Computed values

formula, space group, method, remark, formation energy from the elements [eV atom⁻¹]
Cu2InAlO4, P2/m, SevenNet-l3i5 (machine-learned potential), -, -1.55
lithium bismuthate, R-3c, PBEsol+D3, -, -1.22
BPS2O2, C2, RPBE, doubtful: it includes the strain energy of another functional's geometry, -1.01
CoCuSi2, Pmc21, LDA, doubtful: it includes the strain energy of another functional's geometry, -0.33